Computed values

## FeCoNi2 (Pmm2)
PBEsol results
formation energy: -0.06 eV/atom